Calculated properties

| formula | system | theory | remark | result |
|---|---|---|---|---|
| surface dissociation step C$_{2}$H$_{4}$(ad) → 2 CH$_{2}$(ad) on molybdenum(321) | - | harmonic transition-state theory on r²SCAN+rVV10//rev-vdW-DF2 | the same calculation in rev-vdW-DF2 missed its lab check on barriers | log10 k$_{fwd}$ (s⁻¹) at 200 °C 5.6; log10 k$_{fwd}$ (s⁻¹) at 300 °C 7.0; log10 k$_{fwd}$ (s⁻¹) at 400 °C 8.1; log10 of the reverse rate constant in s⁻¹ at 300 °C, per site at unit coverages 4.6; log10 of the reaction probability per incident gas molecule at 300 °C 0.0 |
| reaction Pt(MeCp)(CH3)3* + H* → Pt(CH3)3* + MeCpH* on Si-terminated PtSi(011) (axes b < a < c) | MeCpH: 1-methylcyclopentadiene | harmonic transition-state theory on rev-vdW-DF2 | this method missed its lab check on barriers; the saddle is only one stage's, and another may be higher; a much lower path may exist; DFT didn't follow the whole path | log10 of the site-normalized forward rate constant in s⁻¹ at unit coverages, 200 °C -2.9; log10 of the site-normalized forward rate constant in s⁻¹ at unit coverages, 300 °C -0.4; log10 of the site-normalized forward rate constant in s⁻¹ at unit coverages, 400 °C 1.4; log10 of the reverse rate constant in s⁻¹ at 300 °C, per site at unit coverages -17.3 |
| formation of cyclo[C(CHCH$_{3}$)CHCHCHCH]* and H* from adsorbed C5H4Et on Ru(0001) | - | harmonic transition-state theory on RPBE//rev-vdW-DF2 | - | log10 k$_{fwd}$ (s⁻¹) at 200 °C 11.3; log10 k$_{fwd}$ (s⁻¹) at 300 °C 11.6; log10 k$_{fwd}$ (s⁻¹) at 400 °C 11.8; log10 of the reverse rate constant in s⁻¹ at 300 °C, per site at unit coverages 6.9 |
| bond cleavage in CHCHCHCHCH* yielding CHCHCHCH* and CH* on a hexagonal MoSi$_{2}$(10$\bar{1}$1) surface terminated by Si atoms | - | harmonic transition-state theory on optB88-vdW//rev-vdW-DF2 | the same calculation in rev-vdW-DF2 missed its lab check on barriers | log10 k$_{fwd}$ (s⁻¹) at 200 °C 1.0; log10 k$_{fwd}$ (s⁻¹) at 300 °C 3.1; log10 k$_{fwd}$ (s⁻¹) at 400 °C 4.5; log10 of the reverse rate constant in s⁻¹ at 300 °C, per site at unit coverages 3.6 |
| surface reaction TiF$_{4}$(ad) → TiF$_{3}$(ad) + F(ad) on the Si termination of C54-TiSi$_{2}$(111) in the presence of 17.6 preadsorbed Ti atoms per nm² | 1.36 nm² cell | harmonic transition-state theory on r²SCAN+rVV10//rev-vdW-DF2 | the same calculation in rev-vdW-DF2 missed its lab check on clean surfaces' barriers; the program warned about an electronic state; the saddle has no imaginary mode on a rigid slab; may be too fast, as any rise to the separated fragments isn't counted | log10 k$_{fwd}$ (s⁻¹) at 200 °C 11.0; log10 k$_{fwd}$ (s⁻¹) at 300 °C 11.3; log10 k$_{fwd}$ (s⁻¹) at 400 °C 11.5 |
| Ni(CH$_{3}$N(CH$_{2}$)CH$_{2}$CH$_{2}$N(CH$_{3}$)CH$_{3}$)* dissociating to Ni* + CH$_{3}$N(CH$_{2}$)CH$_{2}$CH$_{2}$N(CH$_{3}$)CH$_{3}$* on NiSi(111) terminated by both Ni and Si | - | harmonic transition-state theory on r²SCAN+rVV10//rev-vdW-DF2 | the same calculation in rev-vdW-DF2 missed its lab check on barriers; the surface itself rearranges | log10 k$_{fwd}$ (s⁻¹) at 200 °C 3.6; log10 k$_{fwd}$ (s⁻¹) at 300 °C 5.1; log10 k$_{fwd}$ (s⁻¹) at 400 °C 6.2 |
| the reaction CH2CHC* → CHCHC* + H* on Co(0001) | - | harmonic transition-state theory on optB88-vdW//rev-vdW-DF2 | the same calculation in rev-vdW-DF2 missed its lab check on barriers | log10 k$_{fwd}$ (s⁻¹) at 200 °C 9.0; log10 k$_{fwd}$ (s⁻¹) at 300 °C 9.8; log10 k$_{fwd}$ (s⁻¹) at 400 °C 10.3; log10 of the reverse rate constant in s⁻¹ at 300 °C, per site at unit coverages 8.7 |
| SiClOCH(CH$_{2}$N(CH$_{3}$)$_{2}$)(CH$_{3}$)* + Cl* formation from SiCl$_{2}$OCH(CH$_{2}$N(CH$_{3}$)$_{2}$)(CH$_{3}$)* on (100)-oriented, nickel-terminated δ-Ni$_{2}$Si (axes chosen so that b < a < c) | - | harmonic transition-state theory on r²SCAN+rVV10//rev-vdW-DF2 | the same calculation in rev-vdW-DF2 missed its lab check on barriers | log10 k$_{fwd}$ (s⁻¹) at 200 °C 9.8; log10 k$_{fwd}$ (s⁻¹) at 300 °C 10.3; log10 k$_{fwd}$ (s⁻¹) at 400 °C 10.6; log10 of the reverse rate constant in s⁻¹ at 300 °C, per site at unit coverages 8.9 |